DFT results

amorphous SiO₂ with 4.1×10¹⁴ OH/cm², MoCl5 adsorbed on a full inhibitor layer of (dimethylamino)dimethyl(3,3,3-trifluoropropyl)silane (bound by SiMe2(C2H4CF3)(NMe2) + H* → SiC5H10F3* + C2H7N; 2.1 per nm²), supercell area 1.45 nm², p_gas = 10 Pa; transition-state theory on HSE06-D3(BJ)//r2SCAN+rVV10 (remark: not checked against measurements; one patch of a glass that a learned potential made; the slab has a lower form; with estimated vibrations); base-10 logarithm of the equilibrium fractional coverage of the intact adsorbate at 400 °C, without reactions -8.4
bare TiN(100) surface, reaction [C6H5O]* + MoCl5 → Cl* + [C6H5O]MoCl4 at a full inhibitor layer of phenol (bound by phenol → C6H5O* + ½ H2; 5.6 per nm²), less one molecule per cell,, supercell area 1.78 nm², p_gas = 10 Pa; transition-state theory on r2SCAN+rVV10 (remark: not checked against measurements; each molecule is taken to wait as the bound ion; from a constrained structure, not a true saddle; its electronic state is in doubt; the adsorbed precursor is ionized, so this holds only at about one per cell; the top may be a constrained point on the way into the layer; with estimated vibrations); log10 of the frequency factor for reaction of the adsorbed molecule in s⁻¹ at 400 °C 12.2; log10 of the rate constant from the adsorbed state in s⁻¹ at 400 °C -0.5
amorphous HfO₂ with 6.7×10¹⁴ OH/cm², reaction Hf(NO3)4 → Hf(NO3)3* + NO3* at a full inhibitor layer of (dimethylamino)trimethylsilane (bound by SiMe3(NMe2) + H* → SiC3H9* + C2H7N; 2.5 per nm²), supercell area 1.19 nm², p_gas = 10 Pa; transition-state theory on optB88-vdW//r2SCAN+rVV10 (remark: not checked against measurements; from a constrained structure, not a true saddle; one patch of a glass that a learned potential made; the top may be a constrained point on the way into the layer; the top of the way in, as none of the reaction's own was located; with estimated vibrations); Arrhenius activation energy of the surface reaction starting from the adsorbed state at 250 °C 0.61 eV; log10 of the rate constant from the adsorbed state in s⁻¹ at 250 °C 4.2; log10 of the backward rate constant (s⁻¹) at 250 °C 5.3; log10 of the forward rate per site in s⁻¹ at 250 °C, ignoring the reverse reaction -2.3
pristine W(110), reaction C11H19O2* + H2 → Hthd + H* at a full inhibitor layer of 2,2,6,6-tetramethyl-3,5-heptanedione (enol) (bound by Hthd → C11H19O2* + ½ H2; 1.3 per nm²), surface cell area 1.48 nm²; r2SCAN+rVV10 (remark: this method missed its lab check on layers' densities and losses); barrier height measured from the adsorbed state 0.60 eV; TS energy relative to separated reactants 0.50 eV; highest barrier measured from an on-path minimum 1.98 eV; reaction energy before product desorption, relative to the separated reactants 0.06 eV; overall energy change of reaction from isolated reactants to isolated products 2.91 eV; gaseous product desorption energy 2.84 eV
bare Ru(0001), bis(ethylcyclopentadienyl)ruthenium adsorbed on a full inhibitor layer of benzoic acid (bound by PhCOOH → C7H5O2* + ½ H2; 1.9 per nm²), less one molecule per cell,, 1.57 nm² cell; optB88-vdW//r2SCAN+rVV10 (remark: not checked against measurements; the inhibitors move aside, over an unknown barrier); energy of molecular adsorption, with negative values meaning bound -2.17 eV
pristine Cu(100), reaction Hf(NMe2)4 → C8H23HfN4* + H* (by C-H scission; Hf(NMe2)4 = tetrakis(dimethylamido)hafnium) at a full inhibitor layer of aniline (bound by aniline → C6H6N* + ½ H2; 3.9 per nm²), supercell area 1.01 nm², p_gas = 10 Pa; transition-state theory on optB88-vdW//r2SCAN+rVV10 (remark: not checked against measurements; with estimated vibrations); Arrhenius activation energy of the surface reaction starting from the adsorbed state at 250 °C 1.80 eV; log10 of the rate constant from the adsorbed state in s⁻¹ at 250 °C -7.4; log10 of the backward rate constant (s⁻¹) at 250 °C 5.3; lg of the reactive collision probability at the surface at 250 °C -17.7